{"formula": "H loss from cyclic CH2CH2CH2CH2CH* to cyclic CH2CH2CH2CHCH* and adsorbed H on Al-terminated RuAl(100)", "xc": "r2SCAN+rVV10//rev-vdW-DF2", "remark": "not checked against measurements", "reaction energy E_rxn, non-interacting separate adsorbates [eV]": 0.57}
{"formula": "monoclinic HfO2", "case": "Tc at the Hf position, total magnetic moment 0 μB for q = -3 and 1 μB for q = -4, metastable configuration at q = -3", "xc": "HSE06", "remark": "one charge is never the lowest (negative U); a lower electronic state was found", "configuration coordinate displacement ΔQ for the -3/-4 transition [amu^½ Å]": 3.07, "maximum displacement of any atom between the q = -3 and q = -4 geometries [Å]": 0.18}
{"formula": "unmodified (10-10) surface of B4-type (wurtzite) ZnO", "case": "ligand transfer O* + COF2 → O-COF* + F*, which hands F to a top Zn atom (originally bonded to 3 O), 1.34 nm² surface cell", "xc": "r2SCAN+rVV10", "Bader charge of the reacting Zn atom at the transition state [e]": 1.35, "Bader charge of the reacting O atom at the transition state [e]": -1.24, "Bader charge of the reacting C atom at the transition state [e]": 2.32, "Bader charge of the reacting F atom at the transition state [e]": -0.63}
{"formula": "non-crystalline In–Ga–Zn oxide with [In]:[Ga]:[Zn] = 5:1:3", "case": "O atom (bonded to 3 In and 1 Zn; 3.83 Å from the defect) at interstitial H (charge +1; as a hydroxyl; nearest metals In at 2.5 Å, In at 2.6 Å, In at 2.7 Å, In at 2.7 Å and In at 3.0 Å)", "xc": "r²SCAN", "remark": "not checked against measurements; a learned potential made the glass; without the cell's charged background, about 0.2 eV higher per unit of positive charge; with the core hole its sign may differ", "O 1s binding energy shift in the initial-state approximation, relative to the O mean in the pristine film [eV]": 0.13, "initial-state ΔBE(O 1s) vs. the same atom without the defect [eV]": 0.02}